{"compound": "the reaction CHCHCCH* + O* → CHCCHC* + OH* on Rh(100)", "method": "harmonic transition-state theory on RPBE//rev-vdW-DF2", "log10 of the forward rate coefficient in s⁻¹ per surface site at 200 °C, for unit coverages of the reactants": 1.2, "log10 of the forward rate coefficient in s⁻¹ per surface site at 300 °C, for unit coverages of the reactants": 3.2, "log10 of the forward rate coefficient in s⁻¹ per surface site at 400 °C, for unit coverages of the reactants": 4.7, "log10 of the reverse rate constant in s⁻¹ at 300 °C, per site at unit coverages": 3.0}
{"compound": "Ir(acac)(CO)2* → Ir(CO)2* + acac* on Ir(111)/C2H5 (5.0 C2H5 per nm²)", "system": "1.61 nm² cell, acac: acetylacetonate", "method": "harmonic transition-state theory on optB88-vdW//rev-vdW-DF2", "remark": "the same calculation in rev-vdW-DF2 missed its lab check on clean surfaces' barriers; DFT didn't follow the whole path; may be too fast, as any rise to the separated fragments isn't counted", "log10 k_f(200 °C) in s⁻¹": -22.6, "log10 k_f(300 °C) in s⁻¹": -16.6, "log10 k_f(400 °C) in s⁻¹": -12.4, "log10 of the reactive sticking probability at 300 °C, assuming no blocking by the layer": -24.3}
{"compound": "Mo(CO)6* + O* → Mo(CO)5* + CO2* on Mo(321) predosed to 10.8 O per nm²", "system": "supercell area of 1.67 nm²", "method": "harmonic transition-state theory on rev-vdW-DF2", "remark": "this method missed its lab check on clean surfaces' barriers; an adsorbed state may be short-lived; the barrier may be too high, as the path starts above the reactants' lowest state; may be too fast, as any rise to the separated fragments isn't counted", "log10 of the forward rate coefficient in s⁻¹ per surface site at 200 °C, for unit coverages of the reactants": -26.7, "log10 of the forward rate coefficient in s⁻¹ per surface site at 300 °C, for unit coverages of the reactants": -20.1, "log10 of the forward rate coefficient in s⁻¹ per surface site at 400 °C, for unit coverages of the reactants": -15.4}
{"compound": "Al(CH3CH(CH2)CH3)2 + RuCl4 → Al(CH3CH(CH2)CH3)2Cl + RuCl3 (all species adsorbed, RuAl(110), Al/Ru termination)", "method": "harmonic transition-state theory on rev-vdW-DF2", "remark": "this method missed its lab check on barriers", "log10 of the forward rate coefficient in s⁻¹ per surface site at 200 °C, for unit coverages of the reactants": 3.9, "log10 of the forward rate coefficient in s⁻¹ per surface site at 300 °C, for unit coverages of the reactants": 5.4, "log10 of the forward rate coefficient in s⁻¹ per surface site at 400 °C, for unit coverages of the reactants": 6.4, "log10 of the reverse rate constant in s⁻¹ at 300 °C, per site at unit coverages": 6.6}
{"compound": "the reaction HN(CH3)2* → N(CH3)2* + H* on Al-terminated D023-ZrAl3(110)", "method": "harmonic transition-state theory on RPBE//rev-vdW-DF2", "log10 k_f(200 °C) in s⁻¹": 4.4, "log10 k_f(300 °C) in s⁻¹": 6.0, "log10 k_f(400 °C) in s⁻¹": 7.1, "log10 of the reverse rate constant in s⁻¹ at 300 °C, per site at unit coverages": 1.3, "log₁₀ of the surface reaction probability per collision from the gas phase at 300 °C": -6.0}
{"compound": "Ru(acac)2(CO)2* → Ru(acac)(CO)2* + acac* (acac = acetylacetonate) on Ru(10-15) with a preadsorbed CH3 layer of 4.1 per nm²", "system": "1.69 nm² cell, acac: acetylacetonate", "method": "harmonic transition-state theory on RPBE//rev-vdW-DF2", "remark": "DFT didn't follow the whole path; may be too fast, as any rise to the separated fragments isn't counted; the reactant is unbound in this method, so this means little", "log10 k_f(200 °C) in s⁻¹": -1.0, "log10 k_f(300 °C) in s⁻¹": 1.3, "log10 k_f(400 °C) in s⁻¹": 2.9}
{"compound": "the reaction Co(Me-amd)2* + H* → Co(Me-amd)* + HMe-amd* on Si-terminated CoSi2(111) precovered with 8.1 H per nm²", "system": "1.49 nm² cell, HMe-amd: N,N'-dimethylacetamidine, Me-amd: N,N'-dimethylacetamidinate", "method": "harmonic transition-state theory on rev-vdW-DF2", "remark": "this method missed its lab check on clean surfaces' barriers; it may split as it lands; the layer has a lower arrangement that the search missed; may be too fast, as any rise to the separated fragments isn't counted", "log10 of the forward rate coefficient in s⁻¹ per surface site at 200 °C, for unit coverages of the reactants": 0.0, "log10 of the forward rate coefficient in s⁻¹ per surface site at 300 °C, for unit coverages of the reactants": 2.3, "log10 of the forward rate coefficient in s⁻¹ per surface site at 400 °C, for unit coverages of the reactants": 3.9}
{"compound": "the reaction Ta(CH3)2(NH)Cl* → Ta(CH3)2Cl* + NH* on N-terminated ε-TaN(10-11)", "method": "harmonic transition-state theory on RPBE//rev-vdW-DF2", "log10 k_f(200 °C) in s⁻¹": 1.8, "log10 k_f(300 °C) in s⁻¹": 3.7, "log10 k_f(400 °C) in s⁻¹": 5.0, "log10 of the reverse rate constant in s⁻¹ at 300 °C, per site at unit coverages": 6.6}
{"compound": "SiH3CH3(ad) → SiH2CH3(ad) + H(ad) on Ni/Si-terminated NiSi(111) precovered with 2.6 × 10¹⁴ Si atoms/cm²", "system": "supercell area of 1.16 nm²", "method": "harmonic transition-state theory on RPBE//rev-vdW-DF2", "remark": "the reactant is unbound in this method, so this means little", "log10 k_f(200 °C) in s⁻¹": 5.3, "log10 k_f(300 °C) in s⁻¹": 6.3, "log10 k_f(400 °C) in s⁻¹": 7.0}
{"compound": "elementary step Ni(CH2CHCH2)2* → Ni(CH2CHCH2)(CH2CHCH)* + H* on the Si termination of NiSi2(111) at 15.6 nm⁻² Ni precoverage", "system": "supercell area of 1.15 nm²", "method": "harmonic transition-state theory on rev-vdW-DF2", "remark": "this method missed its lab check on clean surfaces' barriers; an adsorbed state may be short-lived; the barrier may be too low, as DFT didn't follow the whole path; may be too fast, as any rise to the separated fragments isn't counted", "log10 k_f(200 °C) in s⁻¹": 8.6, "log10 k_f(300 °C) in s⁻¹": 9.3, "log10 k_f(400 °C) in s⁻¹": 9.9}
{"compound": "elementary step SiHI3* → SiHI2* + I* on δ-phase Ni2Si(100) in the b < a < c axis setting (Ni termination) with Si pre-adsorbed at 15.3 per nm²", "system": "supercell area of 1.05 nm²", "method": "harmonic transition-state theory on optB88-vdW//rev-vdW-DF2", "remark": "the same calculation in rev-vdW-DF2 missed its lab check on clean surfaces' barriers", "log10 k_f(200 °C) in s⁻¹": 7.9, "log10 k_f(300 °C) in s⁻¹": 8.7, "log10 k_f(400 °C) in s⁻¹": 9.3, "log10 of the reverse rate constant in s⁻¹ at 300 °C, per site at unit coverages": -1.1, "log₁₀ of the surface reaction probability per collision from the gas phase at 300 °C": -1.1}
{"compound": "reaction Al(iPr-amd)Cl* → AlCl* + iPr-amd* on Al/Cu-terminated θ-CuAl2(101)", "system": "iPr-amd: N,N'-diisopropylacetamidinate", "method": "harmonic transition-state theory on RPBE//rev-vdW-DF2", "log10 k_f(200 °C) in s⁻¹": -2.0, "log10 k_f(300 °C) in s⁻¹": 0.6, "log10 k_f(400 °C) in s⁻¹": 2.4, "log10 of the reverse rate constant in s⁻¹ at 300 °C, per site at unit coverages": 2.4}
{"compound": "reaction Sc(acac)3* → Sc(CH3C(O)CHC(CH2)O)(acac)2* + H* on Al/Sc-terminated Al3Sc(111) precovered with 3.4 C2H5 per nm²", "system": "2.03 nm² cell, acac: acetylacetonate", "method": "harmonic transition-state theory on RPBE//rev-vdW-DF2", "remark": "the layer rearranges into a higher form than its reference, and a lower one may exist; may be too fast, as any rise to the separated fragments isn't counted; the reactant is unbound in this method, so this means little", "log10 k_f(200 °C) in s⁻¹": 8.1, "log10 k_f(300 °C) in s⁻¹": 9.1, "log10 k_f(400 °C) in s⁻¹": 9.9}
{"compound": "CH3CH(CH3)NC(CH2)NC(CH2)CH3* → CH3C(CH2)NC(CH2)NC(CH3)CH3* + H* step on the (001) face of Al/Cu-terminated η2-CuAl, indexed with b < c < a", "method": "harmonic transition-state theory on RPBE//rev-vdW-DF2", "log10 k_f(200 °C) in s⁻¹": -0.3, "log10 k_f(300 °C) in s⁻¹": 2.0, "log10 k_f(400 °C) in s⁻¹": 3.7, "log10 of the reverse rate constant in s⁻¹ at 300 °C, per site at unit coverages": 8.1}
{"compound": "SiI3-elimination step cyclo[CH(SiI3)CHCHCHCH]* → (Cp)* + SiI3* on a Si/Ti-terminated C54-TiSi2(131) slab (cell axes ordered a < b < c)", "method": "harmonic transition-state theory on r²SCAN+rVV10//rev-vdW-DF2", "remark": "the same calculation in rev-vdW-DF2 missed its lab check on barriers; it probably has a faster way to split", "log10 k_f(200 °C) in s⁻¹": 10.8, "log10 k_f(300 °C) in s⁻¹": 11.2, "log10 k_f(400 °C) in s⁻¹": 11.5, "log10 of the reverse rate constant in s⁻¹ at 300 °C, per site at unit coverages": -11.4, "log₁₀ of the surface reaction probability per collision from the gas phase at 300 °C": 0.0}
{"compound": "reaction Al(C2H5)2(acac)* → Al(C2H5)(acac)* + C2H5* on Al-terminated Ni2Al3(10-11)", "system": "acac: acetylacetonate", "method": "harmonic transition-state theory on r²SCAN+rVV10//rev-vdW-DF2", "remark": "the same calculation in rev-vdW-DF2 missed its lab check on barriers", "log10 k_f(200 °C) in s⁻¹": 9.3, "log10 k_f(300 °C) in s⁻¹": 9.7, "log10 k_f(400 °C) in s⁻¹": 10.0, "log10 of the reverse rate constant in s⁻¹ at 300 °C, per site at unit coverages": 5.9, "log₁₀ of the surface reaction probability per collision from the gas phase at 300 °C": 0.0}